At the ωB97X-D3(BJ) level, the gas-phase protolysis Ni(tmeda)Cl2 + HN(CH3)2 → Ni(N(CH3)2)(tmeda)Cl + HCl (tmeda: tetramethylethylenediamine) shows a reaction entropy at 298 K and 1 bar of -22.6 J/(mol K) and a zero-point contribution to the reaction enthalpy of -16.7 kJ/mol. At the ωB97X-D3(BJ) level, the gas-phase reaction MoH2Cp2 + cyclo[CH2SiH2CH2SiH2] → MoH(CH2SiH2CH2SiH3)Cp2 (second reactant: a molecular model of a carbosilane ring of two Si; surface modeled: a low-k organosilicate) shows a Mo-H distance (broken bond, in the product) of 7.14 Å, a Mo-H Mayer bond order (broken bond, in the product) of 0.00, a Mo-C distance (new bond in the product) of 2.25 Å, a Mo-C Mayer bond order (new bond in the product) of 0.87, a Si-H distance (new bond in the product) of 1.49 Å and a Si-H Mayer bond order (new bond in the product) of 0.95. According to harmonic transition-state theory on rev-vdW-DF2, the reaction Ru(dmbd)(CO)3* → Ru(CO)3* + dmbd* on Al-terminated RuAl(100) precovered with 4.3 C2H5 per nm² (1.61 nm² cell, dmbd: 2,3-dimethylbutadiene) (remark: this method missed its lab check on clean surfaces' barriers; a lower path may have been missed; DFT didn't follow the whole path; may be too fast, as any rise to the separated fragments isn't counted) has a log10 of the forward rate constant in s⁻¹ (200 °C) of -2.9, a log10 of the forward rate constant in s⁻¹ (300 °C) of -0.1, a log10 of the forward rate constant in s⁻¹ (400 °C) of 1.9 and a log10 of the reaction probability per collision from the gas (300 °C, if the layer doesn't block it) of -13.6. According to DFT-r2SCAN, wurtzite GaN alloyed with Ca and Zr at 16.7% and 16.7% of the cation sites, respectively ((0001) layer biaxially strained by -2%, one Ga32Ca8Zr8N48 quasirandom cell, no configurational averaging) (remark: the same calculation in r2SCAN+rVV10 missed its lab check) has an optical permittivity perpendicular to c of 5.88 and an optical permittivity along c of 6.05. According to DFT-HSE06, W_Zn-H complex near the a-Al2O3/a-InGaZn4O7 interface (a-InGaZn4O7 side of interface 1, d = 6.9 Å) (remark: one site in one model) has a net spin moment (charge state +3) of 0.00 μB. At the harmonic transition-state theory on RPBE//rev-vdW-DF2 level, SiF3(a) → SiF2(a) + F(a) on CoSi2(110)-Co/Si shows a log10 of the forward rate constant in s⁻¹ (200 °C) of 6.8, a log10 of the forward rate constant in s⁻¹ (300 °C) of 7.9, a log10 of the forward rate constant in s⁻¹ (400 °C) of 8.6 and a log10 of the backward rate constant in s⁻¹ (300 °C, per site at unit coverages) of 11.5. According to PBEsol on HSE06 geometries, Pt on Ga's site in zinc-blende GaAs (space group F-43m) (charge +1, spin 1, about Cs symmetry, nucleus: As with 1 Pt at 2.43 Å and 3 Ga at 2.46 to 2.50 Å, 2.43 Å from the atom with the most spin, mean of 2 alike) (remark: the ground state is unsure; sensitive to the k-mesh; the isotropic part lacks core polarization; in a test radical the isotropic part was over 25% off the all-electron value) has an isotropic ⁷⁵As hyperfine coupling a of 39.2 MHz and an axial ⁷⁵As hyperfine coupling b (A∥ = a + 2b) of 21.3 MHz. According to LAK on r2SCAN geometries, a Ga atom (bonded to 4 O; 3.03 Å from the defect) at an O vacancy holding one H (charge -1; as H on metal; the missing O was bonded to 1 Ga and 3 Zn; nearest metals Ga at 1.7 Å, Zn at 1.9 Å, Zn at 2.1 Å, Zn at 2.3 Å and Ga at 3.5 Å) in amorphous Ga-Zn oxide (Ga:Zn = 1:2) (remark: such values missed their lab check; a learned potential made the glass; metals trap two of the electrons, and in HSE06 such forms are almost never as stable as charge +1) has a quadrupole coupling C_Q of ⁷¹Ga of -17.4 MHz. At the DD-RSH-CAM level, interstitial H in HfZrO4 (space group Cmmm) (remark: this charge state isn't settled) shows a distance from the H atom to its nearest neighbour, Hf (charge -4) of 2.05 Å and a distance from the H atom to its nearest neighbour, Hf (charge -5) of 2.12 Å. According to HSE06 on r2SCAN geometries, an O atom (bonded to 2 In, 1 Ga and 1 Zn; to 1 In, 1 Ga and 1 Zn without the defect; 3.96 Å from the defect) at an O vacancy with one H 2.2 Å away (charge -1; as H on metal; the missing O was bonded to 1 Ga and 2 Zn; the metals nearest to the vacant site are In at 1.6 Å, In at 1.8 Å, Ga at 2.5 Å, Zn at 2.6 Å and Zn at 3.2 Å) in amorphous In-Ga-Zn oxide (In:Ga:Zn = 2:1:3) (remark: such values missed their lab check; a learned potential made the glass; the structure isn't a minimum in HSE06; metals trap two of the electrons, and in HSE06 such forms are almost never as stable as charge +1; includes a lasting rearrangement of the glass) has a quadrupole coupling C_Q of ¹⁷O of 3.41 MHz. According to rev-vdW-DF2, the band of the Si-O stretch of OH bonded to Si (mixed with the bend of OH bonded to Si; motion of the slab's own bonds; the higher in wavenumber of 2 such; one mode per cell) at the reacting site after the step O-H* + SiMe3(OMe) → O-SiMe2(OMe)* + CH4 on amorphous SiO2 surface with 4.1 OH groups per nm² (cell area 1.5 nm²) (remark: such values missed their lab check in r2SCAN+rVV10; one small patch, and a learned potential made the glass; the product may have lower forms) has a harmonic wavenumber of 976 cm-1. According to DFT-PBEsol, Ge diffusion along the Σ7 (21-30)[0001] symmetric tilt grain boundary in hcp Ru (remark: the same calculation in r2SCAN missed its lab check) has a migration barrier of the pair of substitutional Ge and a vacancy on Ru sites (along [0001]) of 2.27 eV, a migration barrier of the pair of substitutional Ge and a vacancy on Ru sites (along [4-510]) of 2.79 eV and a migration barrier of the Ge interstitial or interstitialcy (along [0001]) of 1.09 eV. According to harmonic transition-state theory on r2SCAN+rVV10//rev-vdW-DF2, the reaction Al(N(CH3)2)3F* → Al(N(CH3)2)3* + F* on Al-terminated D023-ZrAl3(110) (remark: the same calculation in rev-vdW-DF2 missed its lab check on barriers) has a log10 of the forward rate constant in s⁻¹ (200 °C) of 8.2, a log10 of the forward rate constant in s⁻¹ (300 °C) of 9.2, a log10 of the forward rate constant in s⁻¹ (400 °C) of 10.0 and a log10 of the backward rate constant in s⁻¹ (300 °C, per site at unit coverages) of 6.0. At the RPBE//rev-vdW-DF2 level, the surface reaction Al(dmap)(CH3)* -> Al(CH3)* + dmap* over the Al-terminated (10-11) surface of Ni2Al3 (dmap: 1-dimethylamino-2-propoxide) (remark: DFT didn't follow the whole path) shows an activation barrier from the adsorbed reactant of 0.99 eV. At the r2SCAN with half a core hole level, an O atom (of a hydroxyl; neighbours Ga at 1.95 Å (which has 4 O), Zn at 2.00 Å (5 O), Zn at 2.22 Å (4 O); H at 1.003 Å; 1.0 Å from the defect) at interstitial H (charge +1; as a hydroxyl; nearest metals Ga at 2.3 Å, Zn at 2.4 Å, Zn at 2.5 Å, Zn at 2.7 Å and Ga at 2.9 Å) in amorphous In-Ga-Zn-O (In:Ga:Zn = 1:3:2) (1 eV broadening applied, energy calibrant: measured ZnO peak) (remark: not checked against measurements; a learned potential made the glass; includes a lasting rearrangement of the glass) shows a peak cross-section of the O K-edge absorption (1st of 3 peaks) of 1.34 Mb, a peak cross-section of the O K-edge absorption (2nd of 3 peaks) of 1.17 Mb and a peak cross-section of the O K-edge absorption (3rd of 3 peaks) of 0.67 Mb. According to r2SCAN+rVV10//rev-vdW-DF2, the surface reaction CH3CH2I_ads → CH3CHI_ads + H_ads on single-crystal Co(0001) (remark: the same calculation in rev-vdW-DF2 missed its lab check; the path may rise further; only an estimate, as no saddle converged; a reactant or product has no intact minimum; further bonds break past the saddle) has an activation barrier from the adsorbed reactant of 0.03 eV and an energy of the transition state relative to the gas-phase reactant of -1.17 eV. At the TASK on r2SCAN geometries level, substitutionally Al-doped w-CdSe (P6₃mc), Al_Cd at 1.39% site fraction of the Cd sublattice, 2.4×10²⁰ cm⁻³ (regular array of uncharged dopant atoms, r2SCAN+rVV10-optimized cell of the undoped host, spin-orbit effects omitted) (remark: the same calculation in HSE06 missed its lab check) shows a computed change in the band gap (undoped host with as many electrons in jellium) of -0.020 eV, a rise of the absorption edge (undoped host with as many electrons in jellium) of 0.759 eV, an optical effective mass (undoped host with as many electrons in jellium) of 0.274 m_e and a unscreened plasma energy (undoped host with as many electrons in jellium) of 1.11 eV. According to DFT-PBEsol, the band of the antisymmetric Mo-O stretch of O bonded to In and Mo (one mode per cell) at the reacting site after the step MoO2Cl2 → MoO2Cl* + Cl* on bare InP(110) (cell area 1.5 nm²) (remark: the product may have lower forms) has a mean length of the stretching bonds of 1.724 Å. According to rev-vdW-DF2, an ordered monolayer of C6H6O (R-OH → RO* + H*, R = phenyl, H* on a surface anion) on bare rutile SnO2(110) (4.66 molecules per nm², 2 per cell) (remark: this kind of calculation missed its lab check; sensitive to the slab's thickness; such changes were mostly too negative; may be far off, as the layer closes the slab's gap) has a change in work function on coating (the step in the vacuum level, with no band bending) of -2.54 eV. According to rev-vdW-DF2, MoOCl4* on Si-terminated tetragonal MoSi2(112) precovered with 16.9 Si*/nm² (surface cell area 1.24 nm²) (remark: the surface itself rearranges; the layer rearranges into a lower form than its reference; the layer has a lower arrangement that the search missed) has a net Bader charge on the adsorbate of -2.56 e, a work function change on adsorption of 0.90 eV and a highest harmonic wavenumber of the adsorbate of 540 cm-1. According to RPBE ΔSCF on r2SCAN+rVV10 geometries, an F atom (bonded to C, and to Ta of the surface) of intact adsorbed CHF3 on clean cubic TaN(100) in a distorted geometry (θ = 0.65 nm⁻²) (remark: its lab check passed, but had no case like this; the thin slab distorts; the surface is metastable, as it has a lower form; the slab is probably too thin, so it may be 0.4 eV off) has a core-level F 1s binding energy (from the Fermi level, calibrated to one measured line) of 688.98 eV. At the LC-ωPBE-D3(BJ)/SMD//B3LYP-D4 level, the transformation of SiF3(Si(GeH3)2(SiH3)) into SiF4 and SiH(GeH3)2(SiH3) by reaction with HF under aqueous conditions (undissociated solutes at 1 mol L⁻¹ in pure water, no explicit solvent molecules) (remark: checked against only a few measurements; the continuum hydrates HF too weakly) shows a Gibbs energy of reaction at 25 °C of -99.4 kJ/mol. At the PBE0-D4//rev-vdW-DF2 level, solid Mo(C5H4tBu)2H2 (molecular crystal, space group P-1, 2 formula units per primitive cell) (remark: the same calculation in rev-vdW-DF2 missed its lab check on differences between like compounds; melting and decomposition are ignored; this method overstates metal-organics' vapor pressures, on average over tenfold) shows a log10 of the vapor pressure in Pa (25 °C) of -0.1, a log10 of the vapor pressure in Pa (75 °C) of 2.3, a log10 of the vapor pressure in Pa (125 °C) of 4.2, a log10 of the vapor pressure in Pa (175 °C) of 5.6 and a sublimation temperature at a vapor pressure of 1 Torr of 343 K. According to PBEsol on r2SCAN geometries, Si_Ni in a-Ni50Ta50 (unweighted average over sites) (remark: the same calculation in r2SCAN missed its lab check; a learned potential made the glass; only 2 sites gave a value; sites were chosen for an easy hop of the host's atom) has an activation energy of the vacancy hop relative to Ni's own (barrier difference less binding) of 0.00 eV. At the DFT-r2SCAN level, an O vacancy holding one H in amorphous Sn-Zn oxide (Sn:Zn = 2:1) (charge +1, with H bonded to Zn at 1.60 Å, Zn at 1.74 Å, and 2.71 Å from the nearest O) (remark: a learned potential made the glass; this method's wavenumbers just missed their lab check) shows a highest harmonic wavenumber of H of 1684 cm-1 and a Bader charge of H of -0.42 e. According to LAK on r2SCAN geometries, a Zn atom (bonded to 4 O at 1.89 to 2.04 Å) in amorphous In-Zn-O with In:Zn = 1:1 (undefected host, quenched structure no. 7) (remark: such values missed their lab check; a learned potential made the glass) has a quadrupole coupling C_Q of ⁶⁷Zn of 19.6 MHz. According to optB86b-vdW on r2SCAN geometries, Ta migration by the vacancy mechanism in Ru2Al3 (space group I4/mmm) (starting from Ta on Ru's site and a vacancy of Ru, whose lowest pair has Ta moved to Al's site, rich limits set by the pure elements or spontaneous vacancies, ignoring other compounds) (remark: the same calculation in r2SCAN missed its lab check; an upper bound; diffusion in real samples may be far faster) has an activation energy of diffusion with equilibrium vacancies (Ru-rich) of 5.35 eV and an activation energy of diffusion with equilibrium vacancies (Al-rich) of 3.68 eV. At the DFT-r2SCAN level, a H(i)-Hf(Al) pair in α-alumina (net spin moment: 1 μB for charge +1, 0 μB for charge 0) (remark: one charge is never the lowest (negative U); such barriers missed their lab check, and real ones can be far lower) shows a classical capture barrier from the configuration-coordinate curves (electron capture at charge +1) of 1.50 eV, a Marcus capture barrier (electron capture at charge +1) of 1.44 eV, a classical capture barrier from the configuration-coordinate curves (hole capture at charge 0) of 0.14 eV and a Marcus capture barrier (hole capture at charge 0) of 0.09 eV. According to DD-PBE0 on HSE06 geometries, a F(N)-Al(Ga) pair in wurtzite gallium nitride (charge +1, spin 1/2, about Cs symmetry, nucleus: Ga with 3 N at 1.94 Å, with the most spin) (remark: this charge is never the stable one; the isotropic part lacks core polarization) has an isotropic ⁶⁹Ga hyperfine coupling a of 1454 MHz and an axial ⁶⁹Ga hyperfine coupling b (A∥ = a + 2b) of 77.4 MHz. According to r2SCAN ΔSCF on r2SCAN+rVV10 geometries, an In atom (bonded to 3 Cl) of intact adsorbed InCl3 on clean TiN(100) (θ = 0.86 nm⁻²) (remark: not checked against measurements; partly dissociated, with a bond stretched by over 18%; a charge-transfer final state, so the main line may lie higher) has a core-level In 3d5/2 binding-energy shift (relative to In bonded to 3 Cl in gaseous InCl3, after adding the adsorbate-free surface's work function) of -5.36 eV and a final-state (screening) part of the In 3d5/2 shift (relative to In bonded to 3 Cl in gaseous InCl3, after adding the adsorbate-free surface's work function) of -1.77 eV. According to rev-vdW-DF2, RhCl* on P-precovered Rh(211), 3.7 P nm⁻² (surface cell area 1.07 nm²) has a shortest bond from adsorbate Rh to surface P of 2.49 Å, a shortest bond from adsorbate Rh to surface Rh of 2.61 Å, a shortest bond from adsorbate Cl to surface Rh of 2.47 Å and a Rh-Cl bond length within the adsorbate of 2.51 Å. According to PBE0-D3(BJ)/SMD//B3LYP-D4, the aqueous cleavage of the Si-O bond of Si(C(CH3)3)(OH)2-OSiH3 (a cluster model of a low-k film or a silane's monolayer) by water (helped by H3PO4) (3 added explicit waters, c(etchant) = 1 mol/L, along the associative path) (remark: this method missed its lab check) has a Gibbs energy of the reactant complex relative to the separated reactants (25 °C) of 4.5 kJ/mol, a Gibbs energy of the intermediate relative to the separated reactants (adduct, 25 °C) of 118.4 kJ/mol and a Gibbs energy of the product complex relative to the separated reactants (25 °C) of 27.5 kJ/mol.